First-principles data

According to HSE06 hybrid DFT, O vacancy with 2 added H atoms near the amorphous HfO$_2$/amorphous InGa$_3$Zn$_2$O$_8$ interface (at a depth of 5.8 Å in amorphous HfO$_2$ from interface 1) (remark: one site in one model; a lower structure may be missing; the passivant doesn't stay bonded at the defect; not checked against measurements) has a binding energy (positive if bound) relative to 2 separate atoms of interstitial H 3.8 Å into the amorphous HfO$_2$, Fermi level at the VBM of amorphous InGa$_3$Zn$_2$O$_8$ of -0.62 eV, an E$_B$ (bound if positive) relative to 2 separate interstitial H atoms at 3.8 Å in a-HfO$_2$, for E$_F$ = E$_{midgap}$(a-InGa$_3$Zn$_2$O$_8$) of -0.62 eV and an E$_b$ (positive = bound) vs. 2 isolated interstitial H atoms 3.8 Å into a-HfO$_2$, E$_F$ at the CBM of a-InGa$_3$Zn$_2$O$_8$ of -0.62 eV.